Calculated properties

Within r²SCAN on HSE06 geometries, a defect pair of a substitutional N atom and a substitutional As atom in cubic diamond (carbon) (charge +1, spin 1/2, about Cs symmetry, nucleus: C with 4 C at 1.53 to 1.55 Å, 2.34 Å from the atom with the most spin) is found to have a ∫(ρ↑ − ρ↓) dV over the atom's Voronoi cell of 0.022 electrons.

Within r²SCAN on HSE06 geometries, Ta on Hf's site in HfO2 (Pca21) (charge -2, spin 1/2, about C1 symmetry, nucleus: Hf with 7 O at 2.05 to 2.44 Å, 3.09 Å from the atom with the most spin) (remark: this charge is never the stable one; the electron may be partly the host's own) is found to have a ∫(ρ↑ − ρ↓) dV over the atom's Voronoi cell of 0.086 electrons.

Within HSE06, substitutional Sc on the Hf site in hafnium zirconate (Pc) (polar orthorhombic phase, Hf and Zr in alternate (001) planes, charge +1, spin 1, about C1 symmetry, nucleus: Hf with 7 O at 2.02 to 2.25 Å, 2.25 Å from the atom with the most spin) (remark: a lower, rearranged state exists) is found to have a ∫(ρ↑ − ρ↓) dV over the atom's Voronoi cell of -0.012 electrons, a p-projected spin magnetization within the atom's PAW sphere of -0.001 electrons and a d contribution to the site's PAW-sphere spin magnetisation of -0.012 electrons.

Within HSE06, P on Si's site next to interstitial H in HfSiO4 (I41/amd) (charge -1, spin 1/2, about C1 symmetry, nucleus: Si with 4 O at 1.63 to 1.64 Å, 3.32 Å from the atom with the most spin) (remark: this charge is never the stable one) is found to have a ∫(ρ↑ − ρ↓) dV over the atom's Voronoi cell of 0.020 electrons, a p-projected spin magnetization within the atom's PAW sphere of 0.001 electrons and a d contribution to the site's PAW-sphere spin magnetisation of 0.001 electrons.

Within DD-PBE0 on HSE06 geometries, Cd on Si's site in 4H-SiC (P63mc) (4H polytype, charge -1, spin 1/2, on the hexagonal site of Si, about C1 symmetry, nucleus: Si with 4 C at 1.84 to 1.89 Å, 1.84 Å from the atom with the most spin, mean of 2 alike) is found to have a ∫(ρ↑ − ρ↓) dV over the atom's Voronoi cell of 0.003 electrons.

Within HSE06, Os on Ga's site in zinc-blende GaAs (F-43m) (charge 0, spin 1/2, about C3v symmetry, nucleus: Ga with 4 As at 2.45 Å, 8.09 Å from the atom with the most spin, mean of 3 alike) (remark: sensitive to the k-mesh) is found to have a ∫(ρ↑ − ρ↓) dV over the atom's Voronoi cell of 0.005 electrons, a s contribution to the site's PAW-sphere spin magnetisation of 0.002 electrons, a p-projected spin magnetization within the atom's PAW sphere of 0.002 electrons and a d contribution to the site's PAW-sphere spin magnetisation of 0.001 electrons.

Within PBEsol on HSE06 geometries, substitutional Co on the Sn site in rutile tin(IV) oxide (charge +1, spin 1, about C2v symmetry, nucleus: Sn with 6 O at 2.05 to 2.11 Å, 3.7 Å from the atom with the most spin, mean of 4 alike) (remark: the ground state is unsure; another electronic state than HSE06's; not a gapped ground state in this method) is found to have a ∫(ρ↑ − ρ↓) dV over the atom's Voronoi cell of -0.001 electrons.

Substitutional Ag on the Zr site in monoclinic zirconium(IV) oxide (charge -2, spin 1/2, about C1 symmetry, nucleus: Zr with 7 O at 1.99 to 2.28 Å, 3.71 Å from the atom with the most spin) was studied in r²SCAN on HSE06 geometries, where its ∫(ρ↑ − ρ↓) dV over the atom's Voronoi cell equals 0.005 electrons.

Within HSE06, a defect pair of a substitutional Se atom and a substitutional Au atom in diamond cubic elemental silicon (charge +1, spin 1, about C3v symmetry, nucleus: Si with 4 Si at 2.33 to 2.36 Å, 3.74 Å from the atom with the most spin, mean of 3 alike) (remark: the ground state is unsure) is found to have a ∫(ρ↑ − ρ↓) dV over the atom's Voronoi cell of 0.007 electrons, a s contribution to the site's PAW-sphere spin magnetisation of -0.001 electrons, a p-projected spin magnetization within the atom's PAW sphere of -0.001 electrons and a d contribution to the site's PAW-sphere spin magnetisation of 0.002 electrons.

Within DD-PBE0 on HSE06 geometries, P on Ga's site in zinc-blende GaP (F-43m) (charge +1, spin 1/2, about C3v symmetry, nucleus: Ga with 4 P at 2.34 to 2.39 Å, 6.14 Å from the atom with the most spin, mean of 3 alike) is found to have a ∫(ρ↑ − ρ↓) dV over the atom's Voronoi cell of 0.014 electrons.

Hf on Al's site next to a vacancy of Al in alpha-Al2O3 (R-3c) (charge -3, spin 1/2, about C1 symmetry, nucleus: Al with 6 O at 1.81 to 2.03 Å, 3.57 Å from the atom with the most spin) was studied in DD-PBE0 on HSE06 geometries, where its ∫(ρ↑ − ρ↓) dV over the atom's Voronoi cell equals 0.004 electrons.

Within HSE06, Al on Y's site next to Si on Y's site in cubic Y2O3 (Ia-3) (charge 0, spin 1/2, on the Y site with 6 O at a mean 2.28 Å and the Y site with 6 O at a mean 2.28 Å, about C1 symmetry, nucleus: Al with 5 O at 1.84 to 2.08 Å, part of the defect, 5.55 Å from the atom with the most spin) (remark: this charge is never the stable one) is found to have a ∫(ρ↑ − ρ↓) dV over the atom's Voronoi cell of 0.000 electrons.

Within PBEsol on HSE06 geometries, interstitial Ag in β-Si3N4 (P63/m) (charge -2, spin 1/2, about Cs symmetry, nucleus: Si with 4 N at 1.69 to 1.75 Å, 3.2 Å from the atom with the most spin, mean of 2 alike) (remark: this charge is never the stable one) is found to have a ∫(ρ↑ − ρ↓) dV over the atom's Voronoi cell of 0.010 electrons.

Within DD-PBE0 on HSE06 geometries, C on N's site next to C on N's site in wurtzite AlN (P63mc) (charge +3, spin 1/2, about Cs symmetry, nucleus: Al with 3 N at 1.81 to 2.19 Å, 2 C at 1.93 to 2.24 Å and 2 Al at 2.61 Å, 2.24 Å from the atom with the most spin) is found to have a ∫(ρ↑ − ρ↓) dV over the atom's Voronoi cell of 0.104 electrons.

Within HSE06, substitutional Ag on the Si site in zinc-blende SiGe (an ordered alloy, charge +1, spin 1, about Cs symmetry, nucleus: Si with 4 Ge at 2.37 to 2.40 Å, 4.72 Å from the atom with the most spin, mean of 2 alike) is found to have a ∫(ρ↑ − ρ↓) dV over the atom's Voronoi cell of 0.036 electrons, a s contribution to the site's PAW-sphere spin magnetisation of 0.001 electrons, a p-projected spin magnetization within the atom's PAW sphere of 0.010 electrons and a d contribution to the site's PAW-sphere spin magnetisation of 0.003 electrons.

A substitutional Au atom in α-germanium (at the measured lattice, charge 0, spin 1/2, about Cs symmetry, nucleus: Au with 4 Ge at 2.42 to 2.48 Å, part of the defect, 2.48 Å from the atom with the most spin) was studied in HSE06 (remark: sensitive to the k-mesh), where its ∫(ρ↑ − ρ↓) dV over the atom's Voronoi cell equals 0.151 electrons, its s contribution to the site's PAW-sphere spin magnetisation equals -0.002 electrons, its p-projected spin magnetization within the atom's PAW sphere equals 0.062 electrons and its d contribution to the site's PAW-sphere spin magnetisation equals 0.041 electrons.